DFT results

crystal & space group & system & method & remark & ionization potential (IP) [eV] \\
\hline
(001)-oriented Ca3Al2TiO8 surface & P21 & top layer 2 O, then Ti, from the bulk band edges & DFT-HSE06 & - & 7.34 \\
Cd3BeTe4 & P-43m & (110) surface, ending in Te over 2 Cd, from the bulk band edges & DFT-HSE06 & - & 5.68 \\
(010)-oriented Cs3SbS4·H2O surface & P21/c & top layer half a layer of S, then Cs, Cs, H, Cs, HO, 3 S, Sb, Sb, 3 S, HO, Cs, H, Cs, Cs and 2 S, from the bulk band edges & r²SCAN+rVV10 & - & 5.26 \\
(110)-oriented ordered AgInSe0.5S1.5 surface & C2 & top layer S, then In, from the bulk band edges & DFT-HSE06 & - & 6.42 \\
(010)-oriented Ba3Sb2O surface & Pbam & top layer Ba, then O, from the bulk band edges & DFT-HSE06 & - & 1.93 \\
(11-1)-oriented dysprosium orthotantalate surface & P2/c & top layer O, then 2 O, from the bulk band edges & DFT-HSE06 & 4f levels left out & 8.28 \\
Bi12TiO20 & I23 & (110) surface, ending in half a plane of Bi over 3 O, from the bulk band edges & DFT-r2SCAN & - & 5.65 \\
(010)-oriented Ca2ZrO4 surface & Pbam & top layer O, then Ca, from the bulk band edges & DFT-r2SCAN & - & 5.05 \\
(100)-oriented CuAu-ordered Ga0.5Al0.5N surface & - & top layer GaN, then AlN, from the bulk band edges & DFT-HSE06 & - & 6.79 \\
(001)-oriented CaBiO3 surface & P21/c & top layer CaO, then CaO, from the bulk band edges & DFT-r2SCAN & - & 4.08 \\
In2SnTe & I-42d & (001) surface, ending in half a plane of In over SnTe, from the bulk band edges & DFT-HSE06 & - & 4.50 \\
Cs2TlBr5 & Pnma & (001) surface, ending in CsBr3 over Tl, from the bulk band edges & DFT-HSE06 & - & 6.67 \\